Computed values

| Formula | Space group | Case | Functional | Remark | Result |
|---|---|---|---|---|---|
| Mo | Im3̄m, No. 229 | substitutional Ni on the Mo site at the 1/2⟨111⟩ screw dislocation, dislocation with b = 1/2⟨111⟩ lying along ⟨111⟩, defect–image distance 8.1 Å along the line | DFT (PBEsol) | - | distance between Ni and its closest neighboring atom in the bulk 2.71 angstrom; Löwdin atomic charge on Ni (bulk) 0.43 e |
| Si | Fd-3m | Ni on Si's site at the Lomer edge dislocation, Burgers vector 1/2⟨110⟩, line along ⟨110⟩, glide plane (001), core structure: 5/7 ring, one defect per 15.4 Å of line | DFT (r2SCAN) | the crystal between the cell's cores is strongly sheared | nearest-neighbour distance of Ni in the bulk, charge state -1 2.25 angstrom; Löwdin charge of Ni in the bulk, charge state -1 0.61 e; Hirshfeld magnetic moment of Ni in the bulk in charge state -1 1.00 Bohr magnetons |
| Ni atom inserted into amorphous CaMgSi₂O₆ | - | charge state +1, averaged over the lowest-energy site in each cell | DFT (r2SCAN) | this method missed its lab check; a learned potential made the glass | distance from Ni to its nearest neighbor 2.00 angstrom |
| Al | Fm3̄m, No. 225 | substitutional Ni on the Al site at the 1/2⟨110⟩ edge dislocation, Burgers vector b = 1/2⟨110⟩, ξ = ⟨112⟩, glide on (111), linear defect density of 1 per 9.8 Å | DFT (PBEsol) | - | distance between Ni and its closest neighboring atom in the bulk 2.75 angstrom; Löwdin atomic charge on Ni (bulk) 0.61 e |